Computed values

formula	symmetry	theory	result
monoclinic cadmium strontium calcium oxide (CdSrCa3O5)	Cm	DFT (r2SCAN)	mean distance from Sr to its 6 nearest neighbours 2.500 Å; mean distance from Ca to its 6 nearest neighbours 2.411 Å
monoclinic Sr3STeSe	P2/m	DFT (r2SCAN)	mean distance from Sr to its 6 nearest neighbours 3.178 Å
Ta$_{2}$PbSrO$_{7}$	C2	hybrid DFT (HSE06)	mean distance from Sr to its 6 nearest neighbours 2.498 Å; mean distance from Pb to its 6 nearest neighbours 2.535 Å
Zr$_{2}$CaSrN$_{4}$	Imma	DFT (r2SCAN)	mean distance from Sr to its 6 nearest neighbours 2.415 Å
Ba3SrSeTe3	Amm2	DFT (r2SCAN)	mean distance from Sr to its 6 nearest neighbours 3.384 Å